1. monoclinic ZrO2, Sr-F pair (Sr_Zr–F_O), charge 0, spin 1/2, on the O site with 3 Zr at a mean 2.09 Å, about C1 symmetry, nucleus: Zr with 7 O at 1.99 to 2.37 Å, 2.12 Å from the atom with the most spin: HSE06 (remark: this charge is never the stable one; the isotropic part is numerically unsure by about 3 MHz; the isotropic part lacks core polarization) ⁹¹Zr principal hyperfine coupling constant of smallest magnitude 12.1 MHz, intermediate-magnitude principal value of the ⁹¹Zr hyperfine tensor 14.6 MHz, zirconium-91 principal hyperfine coupling (largest in magnitude) 16.2 MHz